DFT results

Compound, Symmetry, Method, Energy of formation [eV/atom]
cubic perovskite potassium tin iodide, Pm-3m, PBEsol, -1.0
monoclinic FeNiO₂, C2/m, PBEsol, -0.8